Calculated properties

PdPt8, slab model of the (110) surface, ≈12-Å-thick layer, film plane {100} in the underlying cubic frame
functional: MS1
E_vac − EF: 5.75 eV

Ni2RuW (#119), (100)-oriented surface, 7.4 Å thick film
functional: LDA
E_vac − EF: 4.61 eV

ZnAg8Au2, slab model of the (001) surface, ca. 12 Å thick, in the ordered crystal's own setting
functional: PBEsol
E_vac − EF: 4.45 eV

YNi4ZnSn2 (R-3m), (11-20) surface, 6.3 Å film
functional: r2SCAN
E_vac − EF: 4.37 eV

Au2InSb (#59), (100)-oriented surface, 8.7 Å thick film
functional: LDA
E_vac − EF: 4.57 eV

Ru2V5 (#12), (001)-oriented surface, 13.1 Å thick film
functional: HISS
E_vac − EF: 3.74 eV

Mn3Ta2Si (#194), (10-10)-oriented surface, 12.5 Å thick film
functional: HSE06
remark: doubtful
E_vac − EF: 4.59 eV

Hf5Mn4Ga (P4/mmm), (110) surface, 6.7 Å film
functional: HISS
E_vac − EF: 4.26 eV

CoHf2Ge2 (#127), (100)-oriented surface, 6.2 Å thick film
functional: r2SCAN
E_vac − EF: 4.00 eV

Ru3GeSi2 (#123), (110)-oriented surface, 8.3 Å thick film
functional: PBEsol
E_vac − EF: 4.96 eV

CaPb (P4/mmm), (101) surface, 11.2 Å film
functional: MGGAC
E_vac − EF: 3.41 eV

TiNb10 (C2/m), (001) surface, 12.3 Å film
functional: r²SCAN+D3(BJ)-ATM
E_vac − EF: 3.68 eV

Mg2NbPd3 (P4/mmm), (110) surface, 10.3 Å film
functional: LDA
E_vac − EF: 4.38 eV

HfNAt, O_N center in a sheet, 1 of 8 replaced
functional: r2SCAN
remark: doubtful
E_vac − EF: 3.16 eV

Nb5Se4 (#87), (001)-oriented surface, 5.1 Å thick film
functional: MS0
E_vac − EF: 3.78 eV

Mo2V (#11), (010)-oriented surface, 10.9 Å thick film
functional: r2SCAN
E_vac − EF: 4.59 eV

CuPt2 (#62), (001)-oriented surface, 8.1 Å thick film
functional: PBEsol
E_vac − EF: 5.20 eV

Sr4Sb2N, slab model of the (100) surface, thickness: approx. 10 Å, indexing: ordered cell, substitution: Bi for outermost Sb
functional: HSEsol+SOC
E_vac − EF: 3.50 eV

Hf3RhCo2Al3, (10-10) film, about 12 Å thick (on the ordered crystal's own axes), with Zr for the outermost Hf
functional: HISS
E_vac − EF: 3.90 eV

AlNi2Nd2 (#71), (100)-oriented surface, 4.1 Å thick film
functional: PBEsol
E_vac − EF: 3.07 eV

Rh2Si (#62), (100)-oriented surface, 10.7 Å thick film
functional: r2SCAN
E_vac − EF: 4.43 eV

WCr (Pm-3m), (110) surface, 8.5 Å film
functional: r2SCAN
E_vac − EF: 4.90 eV

LaRhGe (C2/m), (001) surface, 15.6 Å film
functional: r²SCAN+SOC
E_vac − EF: 2.56 eV

IrRh2In3 (Cmmm), (010) surface, 6.6 Å film
functional: r2SCAN
E_vac − EF: 4.63 eV